Crystal	Functional	Remark	Rate per path of descending the step by a hop (25 °C) [s⁻¹]	Rate per path of descending the step by a hop (100 °C) [s⁻¹]	Rate per path of descending the step by a hop (250 °C) [s⁻¹]	Rate per path of descending the step by a hop (400 °C) [s⁻¹]
one adsorbed Cu atom at a step along the close-packed direction of Cu(100) with an alternating Cu–Mg edge	transition-state theory on RPBE with r2SCAN+rVV10's prefactor	the same calculation in r2SCAN+rVV10 missed its lab check on barriers; the adatom is metastable, as it's lower once it enters or rearranges the surface; the added element's arrangement is assumed	17000	1.1e+06	1.2e+08	1.6e+09
a single Ru adatom at an A step (with a square microfacet), with Mg in every third site of its edge, of Ru(0001)	transition-state theory on r2SCAN+rVV10 with PBEsol's prefactor	this method missed its lab check on barriers; the adatom is metastable, as it's lower once it enters or rearranges the surface; the slab's magnetism may be an artefact; the added element's arrangement is assumed	0.035	24	40000	2.4e+06
one adsorbed Rh atom at a close-packed step edge of Rh(100)	transition-state theory on r2SCAN+rVV10 with PBEsol's prefactor	this method missed its lab check on barriers; the program warned about an electronic state; the slab's magnetism may be an artefact	3.2e-11	1.3e-06	0.24	200
Mo/Pt(111) (single adatom, B step, triangular microfacet)	transition-state theory on r2SCAN+rVV10 with PBEsol's prefactor	this method missed its lab check on barriers; the adatom is metastable, as it's lower once it enters or rearranges the surface; the slab's magnetism may be an artefact	81	12000	3.9e+06	9.3e+07
one adsorbed Mo atom at a step along the close-packed direction of Mo(110) with an alternating Mo–Ru edge	transition-state theory on PBEsol with r2SCAN+rVV10's prefactor	the same calculation in r2SCAN+rVV10 missed its lab check on barriers; the added element's arrangement is assumed	2.3e-08	0.00024	9.3	3200
single Rh adatom at a close-packed step of W(110)	transition-state theory on r2SCAN+rVV10	this method missed its lab check on barriers; the slab's magnetism may be an artefact	9.5e-10	1.8e-05	1.3	640
a single Ir adatom at a B step (with a triangular microfacet), with Ti in every second site of its edge, of Ir(111)	transition-state theory on r2SCAN+rVV10	this method missed its lab check on barriers; the adatom is metastable, as it's lower once it enters or rearranges the surface; the added element's arrangement is assumed	34	4900	1.5e+06	3.4e+07
one Ir adatom at the A step of Co(0001), the step with a square microfacet	transition-state theory on r2SCAN+rVV10 with RPBE's prefactor	this method missed its lab check on barriers	7.1e-12	3.7e-07	0.087	83